* L12 La3In: r2SCAN+rVV10 density 6.90 g/cm³, energy above competing phases 5 meV/atom, cohesive energy 4.23 eV/atom, states at Fermi level 1.31 per eV per atom
* NbO(PO4) (niobium oxide phosphate) in P4/n, No. 85: r2SCAN meta-GGA density 4.00 g/cm³, cohesive energy 6.12 eV/atom
* PaZr2 in Cmcm, No. 63: r2SCAN+rVV10 density 9.79 g/cm³, energy above competing phases 43 meV/atom, cohesive energy 6.23 eV/atom, states at Fermi level 1.13 per eV per atom
* KSi2P3 in C2/c, No. 15: r2SCAN meta-GGA density 2.30 g/cm³, energy above competing phases -81 meV/atom, cohesive energy 3.83 eV/atom
* Y2C2S in C2/c, No. 15: r2SCAN meta-GGA density 4.51 g/cm³, energy above competing phases 49 meV/atom, cohesive energy 6.47 eV/atom, states at Fermi level 0.25 per eV per atom
* Ti4Zn2O in C2/m, No. 12: r2SCAN meta-GGA density 5.67 g/cm³, energy above competing phases 41 meV/atom, cohesive energy 4.47 eV/atom, states at Fermi level 0.74 per eV per atom
* Ni8Pd3As4 in Fm-3m: r2SCAN meta-GGA density 9.75 g/cm³, energy above competing phases -15 meV/atom, cohesive energy 4.33 eV/atom, states at Fermi level 0.29 per eV per atom
* ScPtCd in P-62m, No. 189: r2SCAN meta-GGA density 10.13 g/cm³, energy above competing phases 65 meV/atom, cohesive energy 4.41 eV/atom, states at Fermi level 0.84 per eV per atom